Simulation summary

Within HSE06 on r²SCAN geometries, an O atom (bonded to 2 Ga and 1 Zn; 2.85 Å from the defect) at an O vacancy holding one H (charge +1; as H on metal; the missing O was bonded to 1 In, 2 Ga and 1 Zn; nearest metals Ga at 1.7 Å, In at 2.5 Å, Ga at 2.6 Å, Zn at 2.7 Å and Ga at 3.4 Å) in low-density a-InGaZnO4 (ρ = 5.53 g/cm³) (remark: such values missed their lab check; a learned potential made the glass) is found to have a C_Q(¹⁷O) of 5.41 MHz.